Computed values

## Si3As4 (P-43m)
WC results
formation energy: 0.0 eV per atom

## MgMnZn2N (P4/mmm)
PBEsol results
remark: not the ground state
density: 5.434 g/cm³
mean distance to the nearest neighbour: 2.179 Å
lattice constant a: 4.242 Å
lattice constant c: 3.805 Å
mean distance from the Zn site to its 2 nearest neighbours: 2.121 Å

## BaCaMnO4 (Fmm2)
ωB97X results
calculated band gap: 6.8 eV

## Ir6CoSi7 (P4/mmm)
r2SCAN results
formation energy: -0.3 eV per atom

## Pb3STeSe (C2/m)
LDA results
remark: doubtful
hole mass (harmonic mean over directions): 0.123 m_e

## Li2CaAg2As2 (R-3m), +0.75% uniaxial strain along [0001]
mBEEF results
volume: 19 Å³ per atom

## TiFe3In2 (P4/mmm)
PET-OMat-S (machine-learned potential) results
shear modulus (Hill average): 46.17 GPa
Young's modulus (Hill average): 115.1 GPa
elastic constant C11: 123.3 GPa
elastic constant C12: 52.77 GPa
elastic constant C13: 59.66 GPa
elastic constant C33: 94.44 GPa

## FrNa2LiCu2P2 (C2/m), P = 4 GPa
HSE06 results
calculated band gap: 1.0 eV